Sn2CuIn (P4/mmm)
functional: r2SCAN
ρ$_{calc}$: 7.614 g/cc
average distance from each atom to its closest neighbor: 3.143 Å
unit cell dimension a: 4.601 Å
c lattice constant: 4.283 Å
⟨d$_{NN}$⟩ (Sn site, 12-fold coordination): 3.180 Å

MgBe$_2$P$_2$ (No. 164), at the lattice parameters of MgBe$_2$As$_2$
functional: r2SCAN
average distance from each atom to its closest neighbor: 2.381 Å
⟨d$_{NN}$⟩ (P site, 4-fold coordination): 2.282 Å

SrLaIr (No. 63)
functional: LDA
enthalpy of formation: -0.4 eV atom⁻¹

Fr$_2$RbBiH$_3$F$_3$ (No. 42)
functional: PET-MAD-S 1.6 (machine-learned potential)
maximum zone-centre vibrational frequency of the computational cell: 1384 cm^-1

CdZn7S5Se3 (P3m1)
functional: PBEsol
remark: doubtful
average ε$_∞$: 6.617
orientationally averaged refractive index in the long-wavelength limit: 2.572

BaAu$_2$SiTe$_3$Se (No. 8), at the lattice parameters of BaAg$_2$SiTe$_3$Se
functional: SevenNet-l3i5 (machine-learned potential)
remark: without LO-TO splitting
top zone-centre optical mode: 359 cm^-1

Ta2NbTiS8 (Pmm2)
functional: HSE06+D3(BJ)
remark: doubtful: the cell isn't fully relaxed
net magnetization: 0.1 μB per atom

Mg2Te3O (P21)
functional: PBEsol
lowest zone-center optical phonon frequency (negative if imaginary): 42.38 cm^-1

Ga$_2$AlBP$_4$ (No. 156), +3% (10$\bar{1}$0) biaxial strain, out-of-plane dimension fixed
functional: r2SCAN+rVV10+SOC
calculated direct band gap: 0.787 eV

CuZr$_3$N$_4$ (No. 139)
functional: r2SCAN+D3(BJ)+SOC
enthalpy of formation: -1.5 eV atom⁻¹

CuAg (No. 191)
functional: PET-OMat-S (machine-learned potential)
average volume per atom: 17 A^3/atom

ordered Sr$_{0.25}$Ca$_{0.75}$Te (No. 65)
functional: r2SCAN
enthalpy of formation: -1.9 eV atom⁻¹

Ti$_4$GaC$_2$Se (No. 187)
functional: r2SCAN
average volume per atom: 14 A^3/atom

SnGe$_2$ (No. 12)
functional: MACE-MPA-0 (machine-learned potential)
average volume per atom: 27 A^3/atom

PdAg$_7$ (No. 225)
functional: PBEsol
average volume per atom: 16 A^3/atom

HfTe$_2$ (No. 166)
functional: rVV10
remark: without LO-TO splitting
top zone-centre optical mode: 168 cm^-1

HfPt$_2$S$_2$Se$_4$ (No. 8)
functional: r2SCAN+SOC
calculated energy gap: 0.8 eV

Lu$_{10}$CuAu (No. 139), uniaxial strain ∥ [001]: +2.4%
functional: r2SCAN
near-Fermi-level density of states (DOS, window half-width ≈ 0.4 eV): 1.191 states/eV per atom
strain-induced change in total energy: 3.546 meV/atom
uniaxial normal stress (compression negative): 1.639 GPa

BaMgAu (No. 129)
functional: r2SCAN
lowest zone-center optical phonon frequency (negative if imaginary): 46.75 cm^-1

AlB2-type HfB2 (P6/mmm)
functional: PBEsol
enthalpy of formation: -1.1 eV atom⁻¹
experiment: formation enthalpy -1.163 eV/atom (hexagonal, 298 K)

HfTi$_2$GeC$_4$ (No. 156), at the lattice parameters of HfTi$_2$SiC$_4$
functional: optB88-vdW
calculated direct band gap: 0.985 eV

V$_3$PdN (No. 221)
functional: PET-OMAD-S (machine-learned potential)
Voigt–Reuss–Hill shear modulus: 77.39 GPa
E$_{Hill}$: 208.9 GPa
elastic constant C$_{11}$: 399.4 GPa
elastic constant C$_{12}$: 148.6 GPa
elastic constant C$_{44}$: 55.44 GPa
ν$_{VRH}$: 0.350

CdTl$_4$P$_4$S (No. 160)
functional: r2SCAN
unit cell dimension a: 4.258 Å
c lattice constant: 52.11 Å
ρ$_{calc}$: 6.612 g/cc
average distance from each atom to its closest neighbor: 2.588 Å
d$_{min}$(S–first shell): 2.614 Å
maximum first-shell S–neighbour separation r$_{max}$: 2.615 Å

Ag2TlPO4 (I-42m)
functional: PBEsol
average volume per atom: 15 A^3/atom

Y$_2$InCu$_3$ (No. 99)
functional: r2SCAN
c-axis resistivity–mean free path product: 26.22 10⁻¹⁶ Ω m²

Sc$_2$RuIr (No. 225)
functional: TPSS
average volume per atom: 16 A^3/atom

MoRu5Si4 (P4/mmm)
functional: PBEsol
enthalpy of formation: -0.6 eV atom⁻¹

La$_4$CuAu$_2$Ge (No. 25)
functional: MACE-MPA-0 (machine-learned potential)
Voigt–Reuss–Hill shear modulus: 13.51 GPa
E$_{Hill}$: 37.17 GPa
maximum zone-centre vibrational frequency of the computational cell: 129.9 cm^-1
alloy formation enthalpy from the Pmm2 parent compounds La$_4$Au$_3$Ge and La$_4$Cu$_3$Ge: 5.168 meV/atom
ν$_{VRH}$: 0.376
polycrystalline longitudinal sound velocity: 2.876 km s⁻¹

BeCu$_2$SnS$_4$ (No. 82)
functional: r2SCAN+SOC
enthalpy of formation: -0.6 eV atom⁻¹

Cu$_2$SiSe$_3$ (No. 44), under 1 GPa
functional: HSEsol
average volume per atom: 20 A^3/atom

KO$_8$ (No. 22)
functional: LDA
enthalpy of formation: -0.6 eV atom⁻¹

Mg2BeSe3 (Cc)
functional: PBEsol
remark: without LO-TO splitting
top zone-centre optical mode: 476 cm^-1